Simulation summary

| Compound | Space group | System | Functional | Remark | Result | measured |
|---|---|---|---|---|---|---|
| SrUO4 | R-3m | - | r2SCAN meta-GGA | - | formation energy per atom -3.45 eV atom⁻¹ | formation enthalpy = -1989.6 kJ/mol, or -3.4368 eV/atom (α, 298.15 K, solution calorimetry) |
| Mo2CoB2 | No. 71 | +1% biaxial strain in the (001) plane | HISS | - | density of states within about 0.2 eV of the Fermi energy 0.380 states/eV per atom; E_strain 4.365 meV atom⁻¹; mean in-plane stress σ∥ (positive = tensile) 7.062 GPa | - |
| InGaSSe | No. 8 | - | optB88-vdW | - | hole eff. mass (directional harmonic avg.) 0.168 m_0 | - |
| NbAu2 | No. 71 | - | GGA-PBEsol | without LO-TO splitting | ω_max(Γ) 176 cm^-1 | - |
| Al5PAs4 | No. 82 | - | GGA-PBEsol | - | V/N 22.3 Å3/atom | - |
| Mg4SSe2Te | No. 115 | -1.6% uniaxial strain along [110] | GGA-PBEsol | - | ε(0) 7.5 | - |
| Li6SbAs | P4/mmm | - | GGA-PBEsol | - | highest Γ-point phonon frequency of the simulation cell 444.8 cm^-1; energy relative to the composition-weighted average of Li3Sb and Li3As in their Fm-3m forms 10.53 meV atom⁻¹ | - |
| AgAu5In2 | No. 139 | - | r2SCAN meta-GGA | without LO-TO splitting | ω_max(Γ) 145 cm^-1 | - |